First-principles data

According to RPA@PBEsol, CoW (space group Pm-3m) (remark: not the ground state; doubtful: it includes the strain energy of another functional's geometry) has a formation energy of 0.39 eV/atom.

According to r²SCAN, Al2SSe2 (space group I4_1md) has a formation energy of -1.05 eV/atom.

According to MACE-MPA-0 (machine-learned potential), V3N (space group P6_322) has a formation energy of -0.68 eV/atom.

According to r²SCAN, Ba2PbBr3I3 (space group P-62c) has a formation energy of -1.99 eV/atom.

According to LDA, SnGeSc4S8 (space group R3m) (remark: doubtful: it includes the strain energy of another functional's geometry) has a formation energy of -1.50 eV/atom.

According to r²SCAN, Sc10Sb3P5Te2 (space group Amm2) has a formation energy of -1.39 eV/atom.

At the LDA level, CsNa2TaSe4 (space group I-42m) shows a formation energy of -1.00 eV/atom.

According to r2SCAN+rVV10, Y4RuNi3 (space group I4/mmm) (I4/mmm order with 42% unlike pairs) has a formation energy of -0.34 eV/atom.

According to HSE, Mg6MnO8 (space group Fm-3m) (remark: doubtful: it includes the strain energy of another functional's geometry) has a formation energy of -2.66 eV/atom.

At the r²SCAN level, SrRuO3 (space group Pnma) shows a formation energy of -2.05 eV/atom.

At the r²SCAN level, ZrPd2NiSi4 (space group Pm) shows a formation energy of -0.46 eV/atom.

At the PET-OMAD-S+D3(BJ) (machine-learned potential) level, HgCd2S2Se (space group R3m) shows a formation energy of -0.47 eV/atom.

According to GGA-PBEsol, Ba2WInO6 (space group Fm-3m) has a formation energy of -2.44 eV/atom.

According to r²SCAN, Zr6SnPb (space group Pm-3) has a formation energy of -0.32 eV/atom.

According to LDA, C2H10N2S5 (space group P2_12_12) (remark: doubtful: it includes the strain energy of another functional's geometry) has a formation energy of -0.30 eV/atom.

At the vdW-DF3-opt2 level, Cu2HgAl2S5 (space group Cc) (remark: doubtful: it includes the strain energy of another functional's geometry) shows a formation energy of -0.74 eV/atom.